Calculated properties

compound; symmetry; case; theory; specific surface energy [J/m2]
(0 1 0)-oriented AuCuSn2 surface; Pnnm; thickness t = 7.2 Å; PET-OMat-S (machine-learned potential); 0.57
(10-10)-oriented 2H-ZnS surface; -; thickness t = 6.6 Å; Stillinger-Weber (force field); 1.03